Simulation summary

Within r²SCAN+rVV10, KMnO₂ (space group I4̄2d) is found to have a maximum on-site magnetic moment of 2.94 Bohr magnetons, a μ_0M of 0.00 T and a magnetic energy difference ΔE = E_other − E_FM (lowest-energy other order) of -95 meV per magnetic atom.
TiNbMo (space group P3m1) was studied in r2SCAN, where its magnetic moment per atom equals 0.00 Bohr magnetons per atom.